Calculated properties

Crystal & Case & Method & Calculated VBM–CBM gap [eV] & experiment \\
\hline
wurtzite InSb & [1$\bar{1}$00] axis strained uniaxially by -0.75% & DFT-LDA & 0.00 & unstrained InSb (sphalerite, F-43m): band gap 0.18 eV (at Γ) \\